Computed values

At the r²SCAN level, an As_2O≡Ga• centre near the interface of Al2O3 on Ga-terminated GaAs(001) (0.8 Å into the GaAs from interface 1, the upper cation-terminated (001) face of GaAs against Al2O3, total charge +1, reaction: Ga-H → bare Ga + H in a nearby bond) (remark: one path at one site in one model; the bonds that change differ from those named; not checked against measurements) shows an energy of the transition state relative to the neutral passivated site alone and a hole at the valence edge of GaAs of 1.50 eV.